Simulation summary

According to r2SCAN on HSE06 geometries, the Cl–Hf complex (Cl_O–Hf_Al) in alpha-aluminium oxide (charge +1, spin 1/2, about C1 symmetry, nucleus: Al with 6 O at 1.84 to 2.00 Å, 3.48 Å from the atom with the most spin) (remark: the isotropic part lacks core polarization) has an a_iso(²⁷Al) of 25.1 MHz and a ²⁷Al anisotropic hyperfine constant b (A∥ = a + 2b) of 1.49 MHz. At the HSE06 hybrid DFT level, the B–Sc complex (B_Al–Sc_Al) in wurtzite aluminium nitride (space group P6_3mc) (charge +1, spin 1/2, about Cs symmetry, nucleus: Al with 4 N at 1.87 to 1.93 Å, 1.93 Å from the atom with the most spin) (remark: the isotropic part lacks core polarization) shows an a_iso(²⁷Al) of -23.5 MHz and a ²⁷Al anisotropic hyperfine constant b (A∥ = a + 2b) of 1.13 MHz.